DFT results

| compound | symmetry | theory | volume [Å³/atom] |
|---|---|---|---|
| Sc-Hf-Pd-Pt compound Sc2Hf2Pd9Pt3 | I4/mmm | MACE-MPA-0 (machine-learned potential) | 16.3 |
| RhAsTe | P2_13 | hybrid DFT (HSE06) | 19.5 |
| Ti2V2Si3 (titanium vanadium silicide) | C2/m | DFT-PBEsol | 14.0 |
| Ti-W-Al compound TiW2Al9 | Fmmm | hybrid DFT (HSE06) | 15.0 |
| SnSi2Ge3 | C2221 | DFT-PBEsol | 23.5 |
| Cd5SSe4 | I4/m | DFT (r2SCAN) | 22.5 |
| TiNb5Rh4Cu4Al2 | Fmm2 | PET-OMAD-S (machine-learned potential) | 14.7 |
| CaMgGe (calcium magnesium germanide) | Pnma | DFT-PBEsol | 22.7 |
| Ti-Cr-Ga compound Ti6CrGa5 | Immm | SevenNet-0 (machine-learned potential) | 15.6 |
| W2Te3Se3 | P-1 | r²SCAN+rVV10 | 23.5 |
| Y4Zr3O12 (yttrium zirconium oxide) | P-1 | DFT (r2SCAN) | 13.3 |
| Al5InPAs5 | Cm | DFT (r2SCAN) | 23.3 |